Computed values

Compound	Space group	Functional	Computed band-gap energy [eV]	observed
cubic europium titanium oxide	Pm-3m, cubic	rev-vdW-DF2	0.0	-
LiI	Fm-3m	BLYP	4.1	band gap = 6.1 eV (NaCl structure)